Rb2Ga2Sb2O7 (P-3m1, no. 164) / r2SCAN / shear modulus 21.7 GPa / Young's modulus 56.5 GPa / Poisson ratio 0.30 / density 4.46 g/cm³ / hydrostatic bulk modulus 40.9 GPa / universal anisotropy index 3.0
YCuS2 (P212121) / r2SCAN / electron mass (along a) 0.40 m_e / electron mass (along b) 0.86 m_e / electron mass (along c) 0.90 m_e
Mn2As3 (R-3c) / r2SCAN / nearest neighbours (Mn–As) 2.42 Å
SrTiSi2O7 (C2) / HSE06 / calculated least direct gap 4.67 eV / calculated band gap with spin-orbit coupling 4.67 eV
LaFeRhP2 (I-4m2) / r2SCAN / elastic constant (C11) 201 GPa / elastic constant (C12) 65.9 GPa / elastic constant (C13) 86.3 GPa / elastic constant (C33) 98.2 GPa / elastic constant (C44) 45.2 GPa / elastic constant (C66) 41.0 GPa
PtP2O7 (P-1, no. 2) / r2SCAN / nearest neighbours (P–O) 1.52 Å / nearest neighbours (Pt–O) 1.98 Å
SmCo2Ge2 (I4/mmm, no. 139) / r2SCAN (remark: 4f moments left out) / log moment slope with log volume 2.90 / hydrostatic bulk modulus 117 GPa
RuO2 (Pa-3, no. 205) / r2SCAN / bulk modulus 267 GPa; vs experiment: bulk modulus 399 GPa (cubic Pa-3)
C20H12F6O4 (P-1, no. 2) / r2SCAN+rVV10 shifted to the HSE06 gap / onset of direct absorption at 1 per μm 3.11 eV / calculated onset above band gap 0.02 eV / onset of direct absorption at 10 per μm 3.41 eV / direct absorption at 589 nm 0.00 per μm / efficiency of an ideal solar cell 0.5 μm thick by direct absorption 3.3 %
MgTaRu2 (P4/mmm) / r2SCAN / resistivity times mean free path along worst axis 13.8 ×10⁻¹⁶ Ω m²
TmCo2Ge2 (I4/mmm) / r2SCAN / bulk modulus 117 GPa
Mn3Ru (Cmcm) / r2SCAN / mean interband ε2 from 800 to 2500 nm 40